| crystal | case | method | remark | conduction band minimum below the vacuum level [eV] |
|---|---|---|---|---|
| indium monotelluride | ultrathin sheet | optB88-vdW | - | 4.23 |
| Sn₃Se₄S₂ | ultrathin sheet | r²SCAN | - | 5.16 |
| Ge2NCl | sheet | PBE | - | 4.02 |
| WSeTe | ultrathin sheet, under an in-plane biaxial strain of +1% | PBE0@PBE | doubtful | 3.27 |
| ordered InSe₀.₅S₀.₅ | ultrathin sheet, under an in-plane biaxial strain of +1% | LAK | doubtful | 4.47 |
| Bi₂Te₂Se | ultrathin sheet | PBE+rVV10L | - | 4.58 |
| platinum diselenide | ultrathin sheet, under an in-plane biaxial strain of +1.5% | PBEsol | - | 4.43 |
| TlGaSSe | sheet | MS2 | doubtful | 4.76 |